| Compound | Case | Functional | Remark | Result |
|---|---|---|---|---|
| the reaction RhO(Cp)* → Rh(Cp)* + O* on Rh(100) | - | harmonic transition-state theory on r²SCAN+rVV10//rev-vdW-DF2 | the same calculation in rev-vdW-DF2 missed its lab check on barriers; a bond is so stretched that an adsorbate may be little more than its pieces; the barrier may be far too high, as the path may not begin at the reactant's lowest pose | log10 of the forward rate constant in s⁻¹ (200 °C) 5.6; log10 of the forward rate constant in s⁻¹ (300 °C) 6.8; log10 of the forward rate constant in s⁻¹ (400 °C) 7.7 |
| reaction H2* → 2 H* on Al-terminated RuAl(100) precovered with 20.5 H per nm² | in-plane cell area 1.07 nm² | harmonic transition-state theory on optB88-vdW//rev-vdW-DF2 | the same calculation in rev-vdW-DF2 missed its lab check on clean surfaces' barriers | log10 of the forward rate constant in s⁻¹ (200 °C) 0.0; log10 of the forward rate constant in s⁻¹ (300 °C) 2.1; log10 of the forward rate constant in s⁻¹ (400 °C) 3.6; log10 of the backward rate constant in s⁻¹ (300 °C, per site at unit coverages) 3.5; log10 of the reaction probability per collision from the gas (300 °C, if the layer doesn't block it) -9.5 |
| Ir(CH₂CHCH₂)₃* → Ir(CH₂CHCH₂)₂* + CH₂CHCH₂* on CH₃C/Ir(111) (CH₃C precoverage = 3.7 nm⁻²) | in-plane cell area 1.61 nm² | harmonic transition-state theory on rev-vdW-DF2 | this method missed its lab check on clean surfaces' barriers | log10 of the forward rate constant in s⁻¹ (200 °C) 1.8; log10 of the forward rate constant in s⁻¹ (300 °C) 3.8; log10 of the forward rate constant in s⁻¹ (400 °C) 5.2; log10 of the backward rate constant in s⁻¹ (300 °C, per site at unit coverages) -19.1; log10 of the reaction probability per collision from the gas (300 °C, if the layer doesn't block it) -7.6 |
| surface reaction RuO₄_ads → RuO₃_ads + O_ads on Ru(101̄5) with 14.8 × 10¹⁴ cm⁻² of preadsorbed H | in-plane cell area 1.35 nm² | harmonic transition-state theory on r²SCAN+rVV10//rev-vdW-DF2 | the same calculation in rev-vdW-DF2 missed its lab check on clean surfaces' barriers; the layer rearranges into a higher form than its reference, and a lower one may exist; the layer has a lower arrangement that the search missed; may be too fast, as any rise to the separated fragments isn't counted; further bonds break past the saddle | log10 of the forward rate constant in s⁻¹ (200 °C) 8.2; log10 of the forward rate constant in s⁻¹ (300 °C) 9.0; log10 of the forward rate constant in s⁻¹ (400 °C) 9.5 |
| the reaction PF3* → PF2* + F* on Mo/Si-terminated tetragonal MoSi2(110) | - | harmonic transition-state theory on rev-vdW-DF2 | this method missed its lab check on barriers | log10 of the forward rate constant in s⁻¹ (200 °C) 4.6; log10 of the forward rate constant in s⁻¹ (300 °C) 6.0; log10 of the forward rate constant in s⁻¹ (400 °C) 6.9; log10 of the backward rate constant in s⁻¹ (300 °C, per site at unit coverages) 8.0; log10 of the reaction probability per collision from the gas (300 °C) 0.0 |
| the reaction AlI2* + NiCl2* → AlClI2* + NiCl* on Al-terminated NiAl(100) | - | harmonic transition-state theory on optB88-vdW//rev-vdW-DF2 | the same calculation in rev-vdW-DF2 missed its lab check on barriers; an adsorbate has partly split | log10 of the forward rate constant in s⁻¹ (200 °C, per site at unit coverages) 7.8; log10 of the forward rate constant in s⁻¹ (300 °C, per site at unit coverages) 8.6; log10 of the forward rate constant in s⁻¹ (400 °C, per site at unit coverages) 9.2 |
| breakdown of Hf(CH₂)(CH₃) already adsorbed on Hf/N-terminated HfN(100) into Hf(CH₃)* and CH₂* | - | harmonic transition-state theory on rev-vdW-DF2 | this method missed its lab check on barriers | log10 of the forward rate constant in s⁻¹ (200 °C) -4.9; log10 of the forward rate constant in s⁻¹ (300 °C) -1.9; log10 of the forward rate constant in s⁻¹ (400 °C) 0.2; log10 of the backward rate constant in s⁻¹ (300 °C, per site at unit coverages) 12.2 |
| the reaction SiH2Cl2* → SiHCl2* + H* on Si-terminated CoSi2(111) precovered with 2.7 Me-amd per nm² | 1.49 nm² cell, Me-amd: N,N'-dimethylacetamidinate | harmonic transition-state theory on optB88-vdW//rev-vdW-DF2 | the same calculation in rev-vdW-DF2 missed its lab check on clean surfaces' barriers; the layer has a lower arrangement that the search missed | log10 of the forward rate constant in s⁻¹ (200 °C) 10.7; log10 of the forward rate constant in s⁻¹ (300 °C) 11.0; log10 of the forward rate constant in s⁻¹ (400 °C) 11.1 |
| elementary step AlH(CH₃)₂* → AlH(CH₃)* + CH₃* on IrAl(110) (Al/Ir termination) precovered with 9.8 F per nm² | in-plane cell area 1.02 nm² | harmonic transition-state theory on rev-vdW-DF2 | this method missed its lab check on clean surfaces' barriers; the surface itself rearranges; the layer rearranges into a higher form than its reference, and a lower one may exist; an adsorbed state may be short-lived; it may split as it lands; the layer has a lower arrangement that the search missed; the saddle has no imaginary mode on a rigid slab; the search may have missed a lower arrangement of the layer; may include a further rebuilding of the surface | log10 of the forward rate constant in s⁻¹ (200 °C) 10.5; log10 of the forward rate constant in s⁻¹ (300 °C) 10.9; log10 of the forward rate constant in s⁻¹ (400 °C) 11.1 |
| the reaction (CH3)3CNH2* → CH3C(CH2)(CH3)NH2* + H* on Mo(110) precovered with 5.3 I per nm² | 1.12 nm² cell | harmonic transition-state theory on r²SCAN+rVV10//rev-vdW-DF2 | the same calculation in rev-vdW-DF2 missed its lab check on clean surfaces' barriers; may be too fast, as any rise to the separated fragments isn't counted | log10 of the forward rate constant in s⁻¹ (200 °C) 3.8; log10 of the forward rate constant in s⁻¹ (300 °C) 5.3; log10 of the forward rate constant in s⁻¹ (400 °C) 6.3 |
| AlCl₃* → AlCl₂* + Cl* step on a η2-CuAl(001) slab with Al/Cu termination, Miller indices referred to axes b < c < a | - | harmonic transition-state theory on RPBE//rev-vdW-DF2 | - | log10 of the forward rate constant in s⁻¹ (200 °C) 5.0; log10 of the forward rate constant in s⁻¹ (300 °C) 6.4; log10 of the forward rate constant in s⁻¹ (400 °C) 7.3; log10 of the backward rate constant in s⁻¹ (300 °C, per site at unit coverages) 8.4; log10 of the reaction probability per collision from the gas (300 °C) 0.0 |
| dissociation of Ti(CH₃)Cl₃* into Ti(CH₃)Cl₂* and Cl* on the Si-terminated C54 TiSi₂(111) surface precovered with 17.6 H atoms/nm² | in-plane cell area 1.36 nm² | harmonic transition-state theory on optB88-vdW//rev-vdW-DF2 | the same calculation in rev-vdW-DF2 missed its lab check on clean surfaces' barriers; the surface itself rearranges; the layer rearranges into a higher form than its reference, and a lower one may exist; it may split as it lands; the layer has a lower arrangement that the search missed; the barrier may be far too high, as the path may not begin at the reactant's lowest pose; the saddle has no imaginary mode on a rigid slab; the search may have missed a lower arrangement of the layer; may include a further rebuilding of the surface; may be too fast, as any rise to the separated fragments isn't counted | log10 of the forward rate constant in s⁻¹ (200 °C) 5.1; log10 of the forward rate constant in s⁻¹ (300 °C) 6.7; log10 of the forward rate constant in s⁻¹ (400 °C) 7.8 |